Computed values

| compound | space group | case | theory | remark | result |
|---|---|---|---|---|---|
| monoclinic HfO2 | P21/c | Cu on Hf's site, charge -2, spin 1/2, about C1 symmetry, nucleus: O with 4 Hf at 2.12 to 2.25 Å, 4.4 Å from the atom with the most spin | PBEsol on HSE06 geometries | - | isotropic ¹⁷O hyperfine coupling a -3.26 MHz; axial ¹⁷O hyperfine coupling b (A∥ = a + 2b) -1.71 MHz; quadrupole coupling eQVzz/h of ¹⁷O -0.76 MHz; net spin on the atom (in its Voronoi cell) 0.011 electrons |
| alpha-Al2O3 | - | O_i, charge +1, spin 1/2, about C1 symmetry, nucleus: O with 1 O at 1.33 Å and 1 Al at 1.76 Å, part of the defect and with the most spin | PBEsol on HSE06 geometries | - | isotropic ¹⁷O hyperfine coupling a -18.1 MHz; axial ¹⁷O hyperfine coupling b (A∥ = a + 2b) -83.4 MHz; quadrupole coupling eQVzz/h of ¹⁷O 14.1 MHz; net spin on the atom (in its Voronoi cell) 0.458 electrons |
| ZnO | - | (Mg_Zn–V_Zn) defect complex, charge 0, spin 1, about C1 symmetry, nucleus: O with 3 Zn at 2.01 Å, with the most spin | PBEsol on HSE06 geometries | - | isotropic ¹⁷O hyperfine coupling a -8.64 MHz; axial ¹⁷O hyperfine coupling b (A∥ = a + 2b) -28.0 MHz; quadrupole coupling eQVzz/h of ¹⁷O -2.79 MHz; net spin on the atom (in its Voronoi cell) 0.410 electrons |
| α-quartz SiO2 | - | Ag_Si, charge 0, spin 1/2, about C2 symmetry, nucleus: O with 2 Si at 1.61 Å, 2.57 Å from the atom with the most spin, mean of 2 alike | HSE | HSE06, which gave the structure, may spread the hole too far | isotropic ¹⁷O hyperfine coupling a -9.79 MHz; axial ¹⁷O hyperfine coupling b (A∥ = a + 2b) -3.55 MHz; quadrupole coupling eQVzz/h of ¹⁷O -5.45 MHz; field-gradient asymmetry η 0.19; net spin on the atom (in its Voronoi cell) 0.019 electrons; net s spin on the atom (in its PAW sphere) 0.001 electrons |
| InGaZnO4 | P2/m | Al on Ga's site next to interstitial F, Ga and Zn ordered in rows, charge +2, spin 3/2, about C1 symmetry, nucleus: O with 1 Ga at 1.85 Å and 1 Al at 1.96 Å, with the most spin | DD-PBE0 on HSE06 geometries | - | isotropic ¹⁷O hyperfine coupling a -16.2 MHz; axial ¹⁷O hyperfine coupling b (A∥ = a + 2b) -38.1 MHz; quadrupole coupling eQVzz/h of ¹⁷O -12.1 MHz; net spin on the atom (in its Voronoi cell) 0.737 electrons |
| monoclinic Ga2O3 | - | V_Ga, charge -1, spin 1, on the Ga site with 4 O at a mean 1.84 Å, about C2h symmetry, nucleus: O with 2 Ga at 1.97 to 1.98 Å, with the most spin, mean of 2 alike | DD-PBE0 on HSE06 geometries | - | isotropic ¹⁷O hyperfine coupling a -24.4 MHz; axial ¹⁷O hyperfine coupling b (A∥ = a + 2b) -68.0 MHz; quadrupole coupling eQVzz/h of ¹⁷O -14.8 MHz; net spin on the atom (in its Voronoi cell) 0.936 electrons |
| HfSiO4 | I41/amd | vacancy of O, charge -3, spin 1/2, about Cs symmetry, nucleus: O with 1 Si at 1.63 Å and 2 Hf at 2.12 to 2.25 Å, 3.73 Å from the atom with the most spin, mean of 2 alike | PBEsol on HSE06 geometries | the state is in doubt | isotropic ¹⁷O hyperfine coupling a -5.46 MHz; axial ¹⁷O hyperfine coupling b (A∥ = a + 2b) -0.95 MHz; quadrupole coupling eQVzz/h of ¹⁷O -2.75 MHz; net spin on the atom (in its Voronoi cell) 0.019 electrons |
| HfZrO4 | Pc | Al_Hf, polar orthorhombic phase, Hf and Zr in alternate (001) planes, charge 0, spin 1/2, about C1 symmetry, nucleus: O with 1 Hf at 2.02 Å and 2 Zr at 2.02 to 2.12 Å, 2.81 Å from the atom with the most spin | r2SCAN on HSE06 geometries | a lower, rearranged state exists; in a test radical the isotropic part was over 25% off the all-electron value | isotropic ¹⁷O hyperfine coupling a -3.51 MHz; axial ¹⁷O hyperfine coupling b (A∥ = a + 2b) -3.16 MHz |
| MgO | Fm-3m | vacancy of Mg, charge +1, spin 3/2, about C2v symmetry, nucleus: O with 5 Mg at 2.01 to 2.05 Å, 3.07 Å from the atom with the most spin | HSE | HSE06, which gave the structure, may spread the hole too far | isotropic ¹⁷O hyperfine coupling a -1.21 MHz; axial ¹⁷O hyperfine coupling b (A∥ = a + 2b) 1.39 MHz; net spin on the atom (in its Voronoi cell) 0.045 electrons; net s spin on the atom (in its PAW sphere) 0.001 electrons; net p spin on the atom (in its PAW sphere) 0.041 electrons |
| rutile TiO2 | P42/mnm | Al on Ti's site next to a vacancy of O, charge 0, spin 1/2, about C1 symmetry, nucleus: O with 2 Ti at 1.81 to 2.08 Å and 1 Al at 1.86 Å, 2.08 Å from the atom with the most spin | DD-PBE0 on HSE06 geometries | - | isotropic ¹⁷O hyperfine coupling a 2.90 MHz; axial ¹⁷O hyperfine coupling b (A∥ = a + 2b) -0.99 MHz; quadrupole coupling eQVzz/h of ¹⁷O 1.88 MHz; net spin on the atom (in its Voronoi cell) 0.009 electrons |
| monoclinic ZrO2 | P21/c | Cu on Zr's site, charge +1, spin 1, about C1 symmetry, nucleus: O with 3 Zr at 2.08 to 2.19 Å and 1 O at 2.30 Å, 4.96 Å from the atom with the most spin | r2SCAN on HSE06 geometries | a lower, rearranged state exists; in a test radical the isotropic part was over 25% off the all-electron value | isotropic ¹⁷O hyperfine coupling a -27.8 MHz; axial ¹⁷O hyperfine coupling b (A∥ = a + 2b) -20.3 MHz |
| 4H-SiC | - | (O_i–O_i) defect complex, 4H polytype, charge +1, spin 1/2, about Cs symmetry, nucleus: O with 1 C at 1.39 Å and 2 Si at 1.70 to 1.71 Å, part of the defect, 1.39 Å from the atom with the most spin | HSE | this charge is never the stable one | isotropic ¹⁷O hyperfine coupling a -14.8 MHz; axial ¹⁷O hyperfine coupling b (A∥ = a + 2b) -6.02 MHz; quadrupole coupling eQVzz/h of ¹⁷O 9.37 MHz; field-gradient asymmetry η 0.64; net spin on the atom (in its Voronoi cell) 0.037 electrons; net s spin on the atom (in its PAW sphere) 0.001 electrons |